DFT results

Nb7Au (P4/mmm)
functional: rMS-RPBEl
density of states within about 0.4 eV of the Fermi level: 0.881 states/eV per atom